Simulation summary

At the r2SCAN+rVV10 level, monoclinic Cd$_{2}$O$_{2}$HF (space group No. 12) shows a bulk modulus of 68 GPa.
According to DFT-r2SCAN, AlSiCN (space group P3m1) has a bulk modulus of 217 GPa.
According to DFT-PBEsol, rhombohedral Al$_{3}$Zn$_{5}$Cu$_{2}$Ni$_{8}$Ta$_{2}$ (space group No. 160) has a bulk modulus of 173 GPa.
At the r2SCAN+rVV10 level, tetragonal MgSi$_{7}$As$_{2}$ (space group No. 119) shows a bulk modulus of 84 GPa.
At the DFT-r2SCAN level, orthorhombic SnIrRh$_{2}$ (space group No. 59) shows a bulk modulus of 242 GPa.
At the r2SCAN+rVV10 level, trigonal SnZn$_{2}$As$_{2}$Po (space group No. 156) shows a bulk modulus of 55 GPa.
At the DFT-r2SCAN level, monoclinic BiTlCd$_{4}$As$_{4}$ (space group No. 10) shows a bulk modulus of 51 GPa.
According to DFT-r2SCAN, trigonal In$_{5}$Gd$_{3}$O$_{12}$ (space group No. 157) has a bulk modulus of 157 GPa.